Simulation summary

Calculations on the 11 non-hydroxyl O atoms (those within 4 Å of the defect) at interstitial H (charge +1; as a hydroxyl; nearest metals Zn at 2.3 Å, Zn at 2.3 Å, In at 2.5 Å, In at 2.6 Å and In at 2.7 Å) in amorphous In-Zn oxide (In:Zn = 5:1) with r²SCAN (remark: not checked against measurements; a learned potential made the glass; without the cell's charged background, about 0.2 eV higher per unit of positive charge) yield a mean initial-state ΔE_B(O 1s) relative to the same atoms with no defect of 0.12 eV.